Computed values

The band of the Si-O stretch of OH bonded to Hf and Si (one mode per cell) at the reacting site after the step Hf-O-H* + Ti(OMe)4 → Hf-O-Ti(OMe)3* + MeOH (earlier: HfCl4 binds at O-H and loses Cl as HCl, then H2O replaces the grafted group's Cl with OH, releasing HCl (three times)) on α-cristobalite SiO2(101) with a single-silanol density of 4.9 nm⁻² (simulation cell of 1.6 nm²) was studied in PBEsol (remark: not checked against measurements; the product may have lower forms), where its infrared intensity (per cell, field normal to the surface) equals 43 km/mol.
The band of the Mo-N stretch of N bonded to two C and Mo (mixed with the skeletal bend at Mo bonded to three N and Si; symmetric N-C stretch of CH3 bonded to N; one mode per cell) at the reacting site after the step Si-H* + Mo(NtBu)2(NMe2)2 → Si-Mo(NtBu)2(NMe2)* + HNMe2 on Si(100)-(2×1):H with one H bonded to each Si of every dimer (simulation cell of 1.2 nm²) was studied in rev-vdW-DF2 (remark: not checked against measurements; the product may have lower forms), where its infrared intensity (per cell, field normal to the surface) equals 0.1 km/mol.
Within rev-vdW-DF2, the band of the scissor of NH2 bonded to Si (mixed with the scissor of NH2 bonded to Hf and Si; the higher in wavenumber of 2 such; one mode per cell) at the reacting site after the step N-H* + Hf(NMe2)4 → N-Hf(NMe2)3* + HNMe2 on (10-10)-oriented β-Si3N4 with 4.5 NH2 and 4.5 NH surface species per nm² (simulation cell of 1.3 nm²) (remark: not checked against measurements; the product may have lower forms) is found to have an infrared intensity (per cell, field normal to the surface) of 7.4 km/mol.